Computed values

r²SCAN gives tetragonal Ta2Cu (I4/mcm) a resistivity from phonons at 300 K (in the basal plane) of 42.90 μΩ cm, a resistivity from phonons at 300 K (along c) of 35.24 μΩ cm, an electron-phonon coupling constant λ of 0.453 and an electrons' mean free path at 300 K of 3.917 nm.
r²SCAN predicts that tetragonal TaNb2Al (P4/mmm) has a resistivity from phonons at 300 K (in the basal plane) of 31.86 μΩ cm, a resistivity from phonons at 300 K (along c) of 25.74 μΩ cm, an electron-phonon coupling constant λ of 0.424 and an electrons' mean free path at 300 K of 5.491 nm.
r²SCAN gives trigonal Lu3C2 (P-3m1) (with the lattice vectors of Y3C2) (remark: doubtful) a resistivity from phonons at 300 K (in the basal plane) of 32.33 μΩ cm, a resistivity from phonons at 300 K (along c) of 1790 μΩ cm, an electron-phonon coupling constant λ of 0.188 and an electrons' mean free path at 300 K of 9.513 nm.
r²SCAN predicts that tetragonal NiCu2Al (P4/mmm) has a resistivity from phonons at 300 K (in the basal plane) of 6.208 μΩ cm, a resistivity from phonons at 300 K (along c) of 9.186 μΩ cm, an electron-phonon coupling constant λ of 0.231 and an electrons' mean free path at 300 K of 12.87 nm.
r²SCAN predicts that hexagonal Zr3IrNi2Zn3 (P-62m) has a resistivity from phonons at 300 K (in the basal plane) of 60.40 μΩ cm, a resistivity from phonons at 300 K (along c) of 53.61 μΩ cm, an electron-phonon coupling constant λ of 0.570 and an electrons' mean free path at 300 K of 3.055 nm.
PBEsol gives hexagonal Mg5In (P-62m) a resistivity from phonons at 300 K (in the basal plane) of 7.358 μΩ cm, a resistivity from phonons at 300 K (along c) of 7.568 μΩ cm, an electron-phonon coupling constant λ of 0.361 and an electrons' mean free path at 300 K of 14.05 nm.
r²SCAN predicts that tetragonal Hf2ZrAg (P4/mmm) has a resistivity from phonons at 300 K (in the basal plane) of 37.10 μΩ cm, a resistivity from phonons at 300 K (along c) of 58.16 μΩ cm, an electron-phonon coupling constant λ of 0.432 and an electrons' mean free path at 300 K of 4.598 nm.
r²SCAN predicts that trigonal HfTa3C2N2 (P3m1) has a resistivity from phonons at 300 K (in the basal plane) of 59.23 μΩ cm, a resistivity from phonons at 300 K (along c) of 60.48 μΩ cm, an electron-phonon coupling constant λ of 0.779 and an electrons' mean free path at 300 K of 2.761 nm.
r²SCAN predicts that trigonal Ta4Mo5 (P-3m1) has a resistivity from phonons at 300 K (in the basal plane) of 4.892 μΩ cm, a resistivity from phonons at 300 K (along c) of 6.341 μΩ cm, an electron-phonon coupling constant λ of 0.226 and an electrons' mean free path at 300 K of 17.70 nm.
r²SCAN predicts that NbAgIn2 (P4/mmm) has a resistivity from phonons at 300 K (in the basal plane) of 10.80 μΩ cm, a resistivity from phonons at 300 K (along c) of 9.932 μΩ cm, an electron-phonon coupling constant λ of 0.141 and an electrons' mean free path at 300 K of 22.57 nm.
r²SCAN gives tetragonal Ta3W5 (P4/mmm) a resistivity from phonons at 300 K (in the basal plane) of 4.393 μΩ cm, a resistivity from phonons at 300 K (along c) of 7.123 μΩ cm, an electron-phonon coupling constant λ of 0.199 and an electrons' mean free path at 300 K of 20.83 nm.
Experimentally, Au0.5Pt0.5 (alloy) has a resistivity of 43.5 μΩ cm (quenched single-phase solid solution, approximate maximum near 50% Au). PBEsol gives tetragonal PtAu (P4/nmm) a resistivity from phonons at 300 K (in the basal plane) of 9.316 μΩ cm, a resistivity from phonons at 300 K (along c) of 12.06 μΩ cm, an electron-phonon coupling constant λ of 0.409 and an electrons' mean free path at 300 K of 11.72 nm.
PBEsol gives rhombohedral LaNiCuZn (R3m) (with the lattice vectors of YNiCuZn) a resistivity from phonons at 300 K (in the basal plane) of 19.93 μΩ cm, a resistivity from phonons at 300 K (along c) of 55.09 μΩ cm, an electron-phonon coupling constant λ of 0.545 and an electrons' mean free path at 300 K of 5.162 nm.
r²SCAN gives rhombohedral Hf2CCd (R3m) a resistivity from phonons at 300 K (in the basal plane) of 21.23 μΩ cm, a resistivity from phonons at 300 K (along c) of 93.12 μΩ cm, an electron-phonon coupling constant λ of 0.395 and an electrons' mean free path at 300 K of 5.901 nm.
r²SCAN gives rhombohedral HfZrSiP (R3m) a resistivity from phonons at 300 K (in the basal plane) of 105.0 μΩ cm, a resistivity from phonons at 300 K (along c) of 158.3 μΩ cm, an electron-phonon coupling constant λ of 1.085 and an electrons' mean free path at 300 K of 1.688 nm.
When Ti2AlC (P63/mmc) is measured, the resistivity is 22.6 μΩ cm (298 K, electrical conductivity) and the resistivity is 36 μΩ cm (211 MAX phase, 300 K). PBEsol predicts that Ti2AlC MAX phase (P63/mmc) has a resistivity from phonons at 300 K (in the basal plane) of 8.359 μΩ cm, a resistivity from phonons at 300 K (along c) of 34.08 μΩ cm, an electron-phonon coupling constant λ of 0.151 and an electrons' mean free path at 300 K of 15.95 nm.